Simulation summary

We ran PET-OMAD-S (machine-learned potential) on In2Cu2Se2TeS (space group P1) and found that its bulk modulus is 59 GPa. When Rb2TaBr6 (space group Fm-3m) (on the lattice of Cs2TaBr6) is calculated with WC, the bulk modulus is 10 GPa.